According to DFT (LDA), Mg$_{3}$SeTe$_{2}$ (No. 156) (+0.5% biaxial strain in the (0001) plane) has an energy relative to the unstrained cell of 0.391 meV/atom and a mean in-plane stress, positive in tension of 0.405 GPa.